First-principles data

compound, symmetry, case, functional, remark, result
"bare, unpassivated (001) surface of the C54 polymorph of TiSi2", -, "surface Ti atom (bonded to 8 Si, and to N of the adsorbate; 0.1 Å above the adsorbate-free surface's top heavy atom; one of 2 alike) beside reacted TiCp(NMe2)3 (split into C6H18N3Ti (on Si and Ti) and C5H5 (on Ti)), 0.64 nm⁻² coverage", PBEsol ΔSCF on r2SCAN+rVV10 geometries, "its lab check passed, but had no case like this; the thin slab distorts; the surface is metastable, as it has a lower form; other products may be lower", binding energy offset of the titanium 2p3/2 photoemission peak from the substrate's own peak 0.68 eV
a free-standing (100) film of 6 cation layers cut from non-polar orthorhombic (Pbcn) ZrO2, -, "indexed on a 5.0 × 5.6 × 5.2 Å cell, with 1 × (O replaced by NH) on each face per 29 Å² cell", LDA on r2SCAN+rVV10 geometries, not checked against measurements; the Pbcn crystal isn't quite a minimum; the bare film is only metastable; it may have no barrier to the lower form; only metastable, "total-energy change per substitution of NH for O on the bare film, with uptake of NH3 and release of H2O (negative when energetically favoured) 0.832 eV"
third transition state in the aqueous cleavage of the Si-N bond of Si(NH2)(OH)2-NHSiH3 (a cluster model of silicon nitride) by H3PO4 with H3O⁺, -, "3 further explicit waters, etchant at 1 mol/L, its parts already together, associative path; at this point: Si-N breaks", B3LYP-D4/C-PCM, -, Si–N distance to the leaving group 2.959 Å; modulus of the imaginary frequency ωi 58 1/cm
monoclinic hafnia, No. 14, "pair made of Hf-site Ti and Hf-site Y, ground-state structure at each charge state q", HSE06, the pair may not be bound; the supercell may bias an open shell's anisotropy; its two charges lie on unlike sites or axes; not checked against measurements, "thermodynamic transition level ε(-2/-3) relative to the valence band maximum at a hydrostatic volumetric strain of -1.5% 5.640 eV; thermodynamic transition level ε(-2/-3) relative to the valence band maximum at a hydrostatic volumetric strain of +1.5% 5.425 eV; thermodynamic transition level ε(-2/-3) relative to the valence band maximum under -2% biaxial strain in the (001) plane 5.799 eV; thermodynamic transition level ε(-2/-3) relative to the valence band maximum under +2% biaxial strain in the (001) plane 5.266 eV; thermodynamic transition level ε(-2/-3) relative to the valence band maximum, uniaxial stress along [100] giving -1% strain 5.612 eV; thermodynamic transition level ε(-2/-3) relative to the valence band maximum, uniaxial stress along [100] giving +1% strain 5.440 eV"
reaction Ir(hfac)(CO)2* → Ir(hfac)(CO)* + CO* on Ir(100), -, hfac: hexafluoroacetylacetonate, RPBE//rev-vdW-DF2, this method puts whole depositions too far uphill; a bond is so stretched that an adsorbate may be little more than its pieces, "energy change of the surface reaction, each species adsorbed on its own -0.80 eV"
ZnS in the cubic F-43m structure with 3.12% of the Zn atoms replaced by Al (8.0×10²⁰ cm⁻³), -, "periodically repeated neutral dopants, lattice constants fixed at the undoped r2SCAN values, no SOC", HSE06 on r2SCAN geometries, this method missed its lab check; the sampled k-points may miss some valleys, shift of the absorption edge to higher energy in the dopant-free host with the same number of extra electrons in jellium 1.065 eV; optical mass of the pristine host at the same free-electron density with compensating jellium 0.419 m_0; unscreened plasma energy Ep of the undoped host with an equal conduction-electron density on a uniform positive background 1.62 eV
a-GaZnO (Ga:Zn = 1:2), -, "O atom (bonded to 2 Ga and 1 Zn; to 2 Ga and 2 Zn without the defect; 1.80 Å from the defect) at an O vacancy holding two H (charge +2; as one H on metal and a hydroxyl; the missing O was bonded to 4 Zn; nearest metals Zn at 1.8 Å, Zn at 1.9 Å, Zn at 2.1 Å, Zn at 2.4 Å and Zn at 3.4 Å)", LAK on r2SCAN geometries, such values missed their lab check; a learned potential made the glass, C_Q(¹⁷O) -4.30 MHz
monoclinic arsenic selenide (As2Se3), No. 12, Co at an interstitial site, r2SCAN+rVV10 with HSE06 band edges, a lower state may be missing; less sure for a partly filled d or f shell; a charge may not be stable; this method missed its lab check, (+3/+2) CTL above the VBM 0.05 eV; (+3/+2) CTL below the CBM 1.01 eV; (+2/+1) CTL above the VBM 0.08 eV; (+2/+1) CTL below the CBM 0.98 eV; (+1/0) CTL above the VBM 0.81 eV; (+1/0) CTL below the CBM 0.25 eV
interstitial Mo atom in densified a-SiO2, -, "q = +1, mean over supercells", PBEsol on r2SCAN geometries, not checked against measurements; the glass is a bond-switching model, "effective migration barrier over 10 Å, measured from the lowest site 1.25 eV"
Rh(hfac)(CO)2* → Rh(hfac)(CO)* + CO* on Rh(111) at 11.4 Al per nm² precoverage, -, "1.57 nm² cell, hfac: hexafluoroacetylacetonate", RPBE//rev-vdW-DF2, the layer has a lower arrangement that the search missed; the surface itself rearranges; the search may have missed a lower arrangement of the layer; it binds differently on the clean surface, "ΔΔE_TS (covered − clean, each vs. gas phase) -2.55 eV"
"Zn2SnO4 (P4122):In_Zn 12.5%, 3.1×10²¹ cm⁻³", -, "neutral dopants periodically arranged on sites of symmetry 2 with 4-fold oxygen coordination, undoped lattice constants from r2SCAN, SOC omitted", LAK on r2SCAN geometries, "the same calculation in HSE06 missed its lab check; another form is close in energy, and other methods may prefer it; the Fermi level is uncertain", EF − E_VBM 3.865 eV; absorption-edge blueshift 1.600 eV
"Al2O3-covered, arsenic-terminated GaAs(001)", -, O atom (bonded to 3 Al at 1.75 to 1.85 Å; 3.1 Å from the defect's centre; 1.9 Å into the amorphous Al2O3 from the interface) at an As dangling bond (backed by two Ga and one As) (charge -1; 0.7 Å into the GaAs from the interface) in a stack, HSE06 ΔSCF, atoms' shifts narrowly missed their lab check; one small model of the interface, O 1s XPS peak shift toward higher binding energy from the average position inside the amorphous Al2O3 before the defect is introduced 0.03 eV
C on O's site with added H near the interface of amorphous SiO2 on amorphous InGaZnO4, -, 4.0 Å into the amorphous InGaZnO4 from interface 1, r2SCAN, one site in one model; includes a wider rearrangement of the stack; an unsure charge correction; its depth differs with its charge; not checked against measurements, "Eb(H) at constant q = +4 (vs. free H atom, Eb > 0 means bound) 0.52 eV"
α-cristobalite SiO2(101) with 4.9 single silanols per nm², -, "band of the O-H stretch of hydrogen-bonded OH bonded to Si (the higher in wavenumber of 2 such; one mode per cell) at the reacting site after the step Ge-O-H* + Hf(NMe2)4 → Ge-O-Hf(NMe2)3* + HNMe2 (earlier: GeCl4 binds at O-H and loses Cl as HCl, then H2O replaces the grafted group's Cl with OH, releasing HCl (three times)), 1.6 nm² cell", r2SCAN+rVV10, the product may have lower forms, mean internuclear distance r of the bonds taking part in the stretch 0.977 Å; Cartesian interatomic force constant along the bond 42.0 eV/Å²; HB length (H...O) 1.82 Å
gaseous CoCl(OH), -, name: chloro(hydroxo)cobalt, binary-encounter-Bethe (BEB) theory on G0W0 levels//ωB97X-D3(BJ), not checked against measurements, Maxwellian electron-impact ionization rate coefficient at Te = 2 eV 1.4e-16 m³/s; Maxwellian electron-impact ionization rate coefficient at Te = 3 eV 1.4e-15 m³/s; Maxwellian electron-impact ionization rate coefficient at Te = 5 eV 9.9e-15 m³/s; Maxwellian electron-impact ionization rate coefficient at Te = 10 eV 5.4e-14 m³/s
amorphous In-Zn oxide (In:Zn = 2:1), -, "Zn atom (bonded to 4 O; 3.71 Å from the defect) at an O vacancy (charge 0; the missing O was bonded to 1 In and 2 Zn; nearest metals Zn at 1.7 Å, In at 1.8 Å, Zn at 2.4 Å, In at 3.5 Å and In at 3.5 Å)", r2SCAN, not checked against measurements; a learned potential made the glass; includes a lasting rearrangement of the glass; with the core hole its sign may differ, "initial-state Zn 1s core-level binding energy shift relative to the Zn average in the defect-free film -0.31 eV; Zn 1s binding energy shift without final-state effects, relative to the same atom in the absence of the defect -0.01 eV"